We ran HSE06-D3(BJ)//r2SCAN+rVV10 with a CCSD(T) cluster correction on the reaction O-Ti(OMe)3* + H2O → O-Ti(OH)(OMe)2* + MeOH (co-reactant's ligand exchange; following O-H* + Ti(OMe)4 → O-Ti(OMe)3* + MeOH; the grafted Ti is bonded to one O and one OH of the surface) on α-cristobalite SiO2(101) with 4.9 single silanols per nm² (1.63 nm² cell) (remark: r2SCAN+rVV10 missed its lab check on barriers) and found that its reaction barrier with respect to the adsorbed initial state is 0.46 eV, its transition state energy E$_{TS}$ referenced to the non-interacting reactants is -0.28 eV, its backward activation energy from the adsorbed product complex is 0.32 eV and its overall E$_{a}$ (max. rise from any state to a later state, incl. desorption) is 0.92 eV.

We ran RPBE//r2SCAN+rVV10 on the etch step *TaO + *F → TaOF(g) (the Ta is an adatom, and takes F from the terrace) on Ta(110) with 3.3 F per nm² on its terrace (1.23 nm² cell) (remark: not checked against measurements; a higher saddle may lie on the way) and found that its kinetic barrier is 0.58 eV, its backward barrier from the adsorbed product state is 0.98 eV and its overall activation barrier including product desorption (maximum energy increase from any state to a subsequent one) is 4.13 eV.

We ran r2SCAN+rVV10 on the reaction AlCl3 → AlCl2* + Cl* (dissociative adsorption) on bare monoclinic HfO2(-111) (1.31 nm² cell) (remark: this method missed its lab check on barriers; a higher saddle may lie on the way; the saddle covers only a later part of the step) and found that its reaction barrier with respect to the adsorbed initial state is 0.45 eV and its transition state energy E$_{TS}$ referenced to the non-interacting reactants is -3.19 eV.

We ran HSE06-D3(BJ)//r2SCAN+rVV10 on the etch step (*Si)(*SiH)2Si(NH2) + HF(g) → (*Si)(*SiH)SiF(NH2) + *SiH2 (HF breaking the Si-Si chain bond) on Si(110) surface with each topmost Si atom bonded to one H atom (1.25 nm² cell) (remark: r2SCAN+rVV10 missed its lab check on barriers) and found that its activation energy E$_{a}$ with respect to the adsorbed reactant state is 2.20 eV, its transition state energy E$_{TS}$ referenced to the free reactants is 1.69 eV and its backward activation energy E$_{a}$,b is 1.64 eV.

We ran rev-vdW-DF2//r2SCAN+rVV10 on the ligand transfer F* + SiCl4 → Cl* + SiFCl3, which hands Cl to a top Ga atom (originally bonded to 3 N and 3 F) on GaN(0001) with F:Ga(top) = 3:4 (1.40 nm² cell) (remark: r2SCAN+rVV10 missed its lab check on barriers; a higher saddle may lie on the way; a lower path may exist; other bonds change too; the polar slab has an unscreened field) and found that its energy barrier from the adsorbed state is 0.12 eV, its apparent activation barrier relative to the separated reactants is -0.55 eV, its backward barrier from the adsorbed product state is 0.86 eV and its overall activation barrier including product desorption (maximum energy increase from any state to a subsequent one) is 0.66 eV.

When the etch step *Cu + *OH + HCl(g) → *Cu-Cl + H2O(g) (HCl turning OH into H2O; once the site has reacted with 1 HCl) on bare Cu2O(111) (1.24 nm² cell) is calculated with rev-vdW-DF2//r2SCAN+rVV10 (remark: not checked against measurements; a barrierless path may exist; a higher saddle may lie on the way; other bonds change too; the saddle covers only a later part of the step; the surface is metastable, as it has a lower form), the activation energy E$_{a}$ with respect to the adsorbed reactant state is 0.00 eV, the transition state energy E$_{TS}$ referenced to the free reactants is -0.41 eV and the overall E$_{a}$ (max. rise from any state to a later one, incl. desorption) is 0.28 eV.

We ran r2SCAN+rVV10 on the reaction Ta-N + NH3 → Ta-NH2 + H-N of one molecule with one Ta-N bond in vitreous Ta$_{3}$N$_{5}$ (at one 2.04 Å bond picked as typical, with the attacked Ta bonded to 6 N, and the leaving N to 4 Ta at angles of 99°, 112° and 127° to the bond) (remark: barely checked against measurements; a learned potential made the glass; other bonds change too; probably about 0.2 eV too low, to judge by coupled cluster on molecules; the search is unsure in glasses with a metal; includes the molecule's move from another atom, where it may react more easily; the attacked bond doesn't fully break) and found that its energy barrier relative to the most stable pre-reaction complex at the bond is 3.42 eV.

When the reaction O-H* + ZrI4 → O-ZrI3* + HI (first ligand exchange) on hydroxylated α-Al$_{2}$O$_{3}$(0001) surface bearing 15.3 bridging OH per nm² (1.37 nm² cell) is calculated with r2SCAN+rVV10 (remark: this method missed its lab check on barriers; a higher saddle may lie on the way; a lower path may exist), the reaction barrier with respect to the adsorbed initial state is 1.79 eV, the transition state energy E$_{TS}$ referenced to the non-interacting reactants is -1.00 eV and the backward activation energy from the adsorbed product complex is 0.79 eV.

When the reaction N-H* + Zr(OMe)4 → N-Zr(OMe)3* + MeOH (first ligand exchange) on β-phase Si$_{3}$N$_{4}$(0001) at coverages of 6.0 NH$_{2}$ nm⁻² and 6.0 NH nm⁻² (1.50 nm² cell) is calculated with r2SCAN+rVV10 (remark: this method missed its lab check on barriers), the reaction barrier with respect to the adsorbed initial state is 0.73 eV, the transition state energy E$_{TS}$ referenced to the non-interacting reactants is -0.46 eV and the backward activation energy from the adsorbed product complex is 0.25 eV.

We ran HSE06-D3(BJ)//r2SCAN+rVV10 on the etch step (*C)3CH + I(g) → (*C)3C• + HI(g) (I• taking H) on fully hydrogen-covered diamond(111), a single H on each outermost C (0.88 nm² cell) (remark: this method missed its lab check on barriers; its electronic state is in doubt; no saddle was found; semilocal DFT tends to lower or remove radicals' barriers; the gas has taken charge in one state, which semilocal DFT tends to put too low) and found that its energy barrier from the adsorbed state is 1.62 eV.

We ran RPBE//r2SCAN+rVV10 on the reaction O-H* + YCp3 → O-Y(C5H5)2* + CpH (first ligand exchange) on hydroxylated bixbyite Y2O3(111), with 3.1 bridging OH per nm² (1.94 nm² cell) (remark: r2SCAN+rVV10 missed its lab check on barriers; a higher saddle may lie on the way) and found that its energy barrier measured from the adsorbed state is 0.98 eV, its relative energy of the transition state (zero = separated reactants) is 1.48 eV, its backward barrier from the adsorbed products is 0.88 eV and its effective energy barrier including the desorption step (largest climb from any state to any later state) is 1.48 eV.

We ran RPBE//r2SCAN+rVV10 on the ligand transfer F* + SiCl3(CH3) → Cl* + SiFCl2(CH3), which hands Cl to a top Zr atom (originally bonded to 5 F and 3 O) on fluorinated (-111) surface of monoclinic ZrO$_{2}$ with 18.0 F atoms per nm² (1.33 nm² cell) (remark: r2SCAN+rVV10 missed its lab check on barriers; a higher saddle may lie on the way; the starting site has a lower form; the surface is metastable, as it has a lower form) and found that its energy barrier from the adsorbed state is 1.90 eV, its apparent activation barrier relative to the separated reactants is 2.23 eV, its backward barrier from the adsorbed product state is 0.73 eV and its overall activation barrier including product desorption (maximum energy increase from any state to a subsequent one) is 2.23 eV.

When the reaction SiH3CH3(g) → SiH2CH3* + H* (dissociative adsorption) at the two atoms of one dimer (bare Ge and bare Ge) on adsorbate-free Ge$_{0.875}$Sn$_{0.125}$(001)-(2×1) with its in-plane lattice constrained to that of Ge (−1.9%) (2.56 nm² cell) is calculated with r2SCAN+rVV10 (remark: this method missed its lab check on barriers; a lower path may exist; one random arrangement of the alloy), the energy barrier measured from the adsorbed state is 0.72 eV, the relative energy of the transition state (zero = separated reactants) is 0.21 eV, the ΔE‡_rev is 1.64 eV and the ΔE‡_overall, largest rise from any state to a subsequent one is 0.72 eV.

We ran RPBE//r2SCAN+rVV10 on the reaction CH3* + H* → CH4(g) (recombinative desorption) at two bonded surface atoms (In-CH3 and N-H) on otherwise adsorbate-free InN(11-20) surface (1.40 nm² cell) (remark: r2SCAN+rVV10 missed its lab check on barriers; a higher saddle may lie on the way; the saddle covers only a later part of the step; the surface rearranged as it relaxed) and found that its ΔE‡ is 1.67 eV.

When the reaction Sb (second layer) + Si (top layer) → Sb (top layer) + Si (second layer) (direct exchange between the top two layers; the two bonded atoms swap places directly, with no adatom or vacancy to help) on bare Si(001)-(2×1) surface, biaxial strain −3.0% (2.22 nm² cell) is calculated with RPBE//r2SCAN+rVV10 (remark: not checked against measurements; may be too high, as neighbouring dimers tilt alike at a saddle), the E$_{act}$, greatest rise from an energy minimum to a first-order saddle point is 0.43 eV.

We ran r2SCAN+rVV10 on the reaction NH2(g) + H* → NH3(g) (abstraction by a radical) at a surface C atom on 4H-SiC(000-1) with an adlayer of H (0.98 nm² cell) (remark: this method missed its lab check on barriers) and found that its reaction barrier with respect to the adsorbed initial state is 0.08 eV, its transition state energy E$_{TS}$ referenced to the non-interacting reactants is -0.08 eV, its backward activation energy from the adsorbed product complex is 0.54 eV and its overall E$_{a}$ (max. rise from any state to a later state, incl. desorption) is 0.22 eV.

When the reaction B-N + CH3OH → B-OCH3 + H-N of one molecule with one B-N bond in amorphous SiBCN with 8% H (modelled as Si28B24N54C8H10) (at one 1.45 Å bond picked for a low transition state, with the attacked B bonded to 3 N, and the leaving N to 1 H and 2 B at angles of 104° and 118° to the bond) is calculated with r2SCAN on r2SCAN+rVV10 geometries (remark: barely checked against measurements; the glass is a bond-switching model; this glass's gap and easiest reactions may be those of defects; probably about 0.2 eV too low, to judge by coupled cluster on molecules; next to no barrier is left with zero-point energy; the attacked bond doesn't fully break), the energy barrier relative to the most stable pre-reaction complex at the bond is 0.06 eV.

When the reaction WF6 → WF5* + F* (dissociative adsorption) on bare InAs film surface, (110) orientation (1.57 nm² cell) is calculated with r2SCAN+rVV10 (remark: this method missed its lab check on barriers), the energy barrier measured from the adsorbed state is 0.94 eV, the relative energy of the transition state (zero = separated reactants) is 0.28 eV, the ΔE‡_rev is 0.46 eV and the ΔE‡_overall, largest rise from any state to a subsequent one is 0.94 eV.

When the etch step *Ta + *OH + HCl(g) → *Ta-Cl + H2O(g) (HCl turning OH into H2O) on amorphous Ta2O5 with 4.7 OH per nm² (1.27 nm² cell) is calculated with HSE06-D3(BJ)//r2SCAN+rVV10 (remark: not checked against measurements; a barrierless path may exist; a higher saddle may lie on the way; one patch of a glass that a learned potential made; the saddle covers only a later part of the step; the surface is metastable, as it has a lower form), the barrier height measured from the initial state of the reaction path is 0.37 eV and the apparent activation barrier relative to the separated reactants is -0.51 eV.

When the reaction F* + H* → HF(g) (recombinative desorption) at facing atoms of two dimer rows (Ge-F and Ge-H) on otherwise clean Si(001)-2×1 (2.36 nm² cell) is calculated with rev-vdW-DF2//r2SCAN+rVV10 (remark: r2SCAN+rVV10 missed its lab check on barriers; a state with two lone dangling bonds may have a lower, spin-polarized form), the ΔE‡ is 1.36 eV and the backward barrier from the adsorbed products is 0.70 eV.

When the reaction Si-O + NH3 → Si-NH2 + H-O of one molecule with one Si-O bond in vitreous CaMgSi$_{2}$O$_{6}$ (at one 1.62 Å bond picked for a low transition state, with the attacked Si bonded to 4 O, and the leaving O to 1 Si, 2 Mg and 1 Ca at angles of 77°, 96° and 147° to the bond) is calculated with r2SCAN on r2SCAN+rVV10 geometries (remark: barely checked against measurements; a learned potential made the glass; other bonds change too; probably about 0.2 eV too low, to judge by coupled cluster on molecules; the search is unsure in glasses with a metal; the highest of 3 saddles; includes the molecule's move from another atom, where it may react more easily; the attacked bond doesn't fully break), the energy barrier relative to the most stable pre-reaction complex at the bond is 1.56 eV.

We ran r2SCAN+rVV10 on the ligand transfer F* + SiCl2(CH3)2 → Cl* + SiFCl(CH3)2, which hands Cl to a top Al atom (originally bonded to 5 F) on α-AlF3(11-20) (1.39 nm² cell) (remark: this method missed its lab check on barriers) and found that its energy barrier from the adsorbed state is 0.53 eV, its apparent activation barrier relative to the separated reactants is -0.65 eV and its backward barrier from the adsorbed product state is 0.47 eV.

We ran RPBE//r2SCAN+rVV10 on the etch step (*Ge)GeBr3 → *GeBr + GeBr2(g) (GeBr2 leaving; once the site has reacted with 2 Br2) on Br-Ge(100) surface (2×1, 1 Br on each dimer atom) (1.28 nm² cell) (remark: r2SCAN+rVV10 missed its lab check on barriers; a state is metallic, and so sensitive to the k-mesh; includes the strain of a crowded layer; other bonds change too; the group first parts from its back bond; the path was followed in a higher electronic state) and found that its E$_{a}$ from an intermediate is 0.98 eV.

When the etch step *La + *OH + HF(g) → *La-F + H2O(g) (HF turning OH into H2O; once the site has reacted with 1 HF) on unpassivated hexagonal La$_{2}$O$_{3}$(0001) (1.20 nm² cell) is calculated with rev-vdW-DF2//r2SCAN+rVV10 (remark: not checked against measurements; a barrierless path may exist; a higher saddle may lie on the way; no saddle was found), the forward barrier from the starting geometry of the path is 0.74 eV.